{"formula": "C8H18Cu2I2N2", "sg": "P21/c", "xc": "r2SCAN+rVV10", "elastic modulus c46 [GPa]": 1.4}